{"compound": "Sc2CF2", "space_group": "No. 164", "method": "r2SCAN+rVV10", "ab-plane hole mass [mₑ]": 1.3}
{"compound": "Cd2ZnSnF8", "space_group": "No. 65", "method": "r²SCAN", "mh* along b [mₑ]": 0.96, "hole effective mass along c [mₑ]": 2.1, "effective hole mass parallel to a [mₑ]": 11}
{"compound": "Mg2HfO4", "space_group": "No. 12", "method": "r²SCAN", "hole effective mass mh* at 30° from the (100) normal [mₑ]": 0.50, "mh* along b [mₑ]": 1.8, "mh at 30° to [001] [mₑ]": 6.4}
{"compound": "Cs2PuI4Cl2", "space_group": "No. 12", "method": "r2SCAN+rVV10", "mh* along b [mₑ]": 0.68, "effective hole mass parallel to a [mₑ]": 7.7, "hole effective mass perpendicular to the ab plane [mₑ]": 16}
{"compound": "Rb3Mo2Cl9", "space_group": "No. 194", "method": "r2SCAN+U+rVV10", "ab-plane hole mass [mₑ]": 3.1}
{"compound": "Ga2O(PO4)", "space_group": "No. 2", "method": "r²SCAN", "hole effective mass along a direction 22° from [110] [mₑ]": 2.7, "hole effective mass along a direction 8° from [1−10] [mₑ]": 6.1, "effective hole mass along a direction tilted 13° from the normal to the a–b plane [mₑ]": 11}
{"compound": "C5H11Cl3GaN", "space_group": "No. 2", "method": "r2SCAN+rVV10", "hole effective mass along a direction 8° from [1−10] [mₑ]": 3.2, "hole effective mass along a direction 6° from [11−1] [mₑ]": 8.2, "hole effective mass along a direction 12° from [101] [mₑ]": 15}
{"compound": "vanadyl arsenate", "space_group": "No. 9", "method": "r²SCAN", "mh* (6° from a) [mₑ]": 2.6, "mh* along b [mₑ]": 3.9, "effective hole mass along a direction tilted 6° from the normal to the a–b plane [mₑ]": 4.1}
{"compound": "CsGaMo2O8", "space_group": "No. 164", "method": "r²SCAN", "ab-plane hole mass [mₑ]": 3.0, "hole effective mass along c [mₑ]": 16}
{"compound": "GaAl2As3", "space_group": "No. 9", "method": "r²SCAN", "hole effective mass perpendicular to the bc plane [mₑ]": 0.47, "mh* along b [mₑ]": 0.48, "hole effective mass along c [mₑ]": 0.48}
{"compound": "Ni2W(CN)8", "space_group": "No. 140", "method": "r²SCAN", "ab-plane hole mass [mₑ]": 2.4, "hole effective mass along c [mₑ]": 1.2}
{"compound": "CsTl2BiBr6", "space_group": "R3", "method": "r2SCAN+rVV10", "ab-plane hole mass [mₑ]": 1.6, "hole effective mass along c [mₑ]": 6.0}
{"compound": "Tl2HoErSe4", "space_group": "No. 10", "method": "r2SCAN+rVV10", "hole effective mass perpendicular to the ab plane [mₑ]": 0.16, "effective hole mass parallel to a [mₑ]": 0.46, "mh* along b [mₑ]": 0.46}
{"compound": "K2Li2ZrS4", "space_group": "C2/m", "method": "r²SCAN", "mh* along b [mₑ]": 0.41, "mh* (2° from a) [mₑ]": 1.5}
{"compound": "Ca6As3P", "space_group": "P21/c", "method": "r2SCAN+rVV10", "effective hole mass along a direction tilted 13° from the normal to the a–b plane [mₑ]": 0.67, "mh* along b [mₑ]": 1.8, "mh* (13° from a) [mₑ]": 2.6}
{"compound": "CaAu2F12", "space_group": "P-4m2", "method": "r2SCAN+rVV10", "ab-plane hole mass [mₑ]": 5.5, "hole effective mass along c [mₑ]": 3.3}
{"compound": "TlPb2TaO6", "space_group": "No. 12", "method": "r²SCAN", "mh* along b [mₑ]": 0.88, "effective hole mass mh parallel to [10−1] [mₑ]": 1.1, "effective hole mass along a direction tilted 21° from the normal to the a–b plane [mₑ]": 3.1}
{"compound": "Fr2MgF4", "space_group": "No. 139", "method": "r²SCAN", "ab-plane hole mass [mₑ]": 1.9}
{"compound": "Bi3SbO7", "space_group": "No. 20", "method": "r²SCAN", "effective hole mass parallel to a [mₑ]": 1.2, "mh* along b [mₑ]": 2.3, "hole effective mass along c [mₑ]": 7.4}
{"compound": "Ta3N5", "space_group": "Cmcm", "method": "r²SCAN", "hole effective mass along c [mₑ]": 0.49, "mh* along b [mₑ]": 0.68, "effective hole mass parallel to a [mₑ]": 0.77}
{"compound": "FeVSe2", "space_group": "No. 14", "method": "r2SCAN+rVV10", "hole effective mass along c [mₑ]": 0.86, "mh* along b [mₑ]": 1.4}
{"compound": "C9H12BrN3O4S", "space_group": "No. 2", "method": "r2SCAN+rVV10", "effective hole mass parallel to a [mₑ]": 1.4, "effective mass of holes at 6° to the ac-plane normal [mₑ]": 19}
{"compound": "Ba(VO)2(PO4)2", "space_group": "No. 14", "method": "r2SCAN+U", "effective hole mass parallel to a [mₑ]": 21}
{"compound": "Cs2Pd3S4", "space_group": "No. 194", "method": "r2SCAN+rVV10", "ab-plane hole mass [mₑ]": 7.8, "hole effective mass along c [mₑ]": 41}
{"compound": "Ta2WO6", "space_group": "No. 136", "method": "r2SCAN+U", "ab-plane hole mass [mₑ]": 1.1, "hole effective mass along c [mₑ]": 4.8}
{"compound": "CsMg2P3O10", "space_group": "No. 60", "method": "r²SCAN", "effective hole mass parallel to a [mₑ]": 4.2, "mh* along b [mₑ]": 8.2, "hole effective mass along c [mₑ]": 18}
{"compound": "LiCdInSe3", "space_group": "Cm", "method": "r2SCAN+rVV10", "mh* along b [mₑ]": 0.36, "hole effective mass along c [mₑ]": 1.1, "hole effective mass perpendicular to the bc plane [mₑ]": 10}
{"compound": "Cs2NaBi", "space_group": "No. 194", "method": "r2SCAN+rVV10", "ab-plane hole mass [mₑ]": 2.9, "hole effective mass along c [mₑ]": 2.5}
{"compound": "Rb2(O2)Br", "space_group": "No. 12", "method": "r2SCAN+rVV10", "mh* along b [mₑ]": 3.4, "mh* (3° from a) [mₑ]": 19}
{"compound": "K5HF4", "space_group": "No. 12", "method": "r²SCAN", "mh* along b [mₑ]": 2.3}
{"compound": "NiPS4", "space_group": "No. 2", "method": "r2SCAN+rVV10", "hole effective mass along a direction 14° from [101] [mₑ]": 2.4, "hole effective mass mh* at 18° from [010] [mₑ]": 3.7, "hole effective mass along a direction 19° from [11−1] [mₑ]": 6.4}
{"compound": "NaMgAuTe2", "space_group": "No. 13", "method": "r2SCAN+rVV10", "effective hole mass along a direction tilted 5° from the normal to the a–b plane [mₑ]": 0.39, "mh* along b [mₑ]": 0.55, "mh* (5° from a) [mₑ]": 1.7}